DFT results

α-cristobalite SiO₂(101) with 4.9 single Si-OH groups per nm², reaction Hf-O-H* + ZrCl4 → Hf-O-ZrCl3* + HCl (next cycle's ligand exchange; following O-H* + HfCl4 → O-HfCl3* + HCl and then O-HfCl3* + H2O → O-HfCl2(OH)* + HCl and then O-HfCl2(OH)* + H2O → O-HfCl(OH)2* + HCl and then O-HfCl(OH)2* + H2O → O-Hf(OH)3* + HCl; the grafted Hf is bonded to one O and one OH of the surface), 1.63 nm² cell by r2SCAN+rVV10 => length of the new Zr-O bond in the product 1.89 Å